First-principles data

When Rb3Na2CuSb2 (R-3m) is calculated with r2SCAN+rVV10, the formation energy from the elements is -0.47 eV per atom. We ran r2SCAN+rVV10 on ordered Ba0.25Sr1.75InO3Cl (Cm, no. 8) and found that its volume is 17.4 A^3/atom. We ran HSE06 hybrid DFT on MgHf2O5 (Cmcm) and found that its formation energy from the elements is -3.40 eV per atom. We ran r2SCAN meta-GGA on the (01-18) face of TiTa4N5 (R-3m, no. 166) and found that its surface formation energy is 2.70 J/m^2.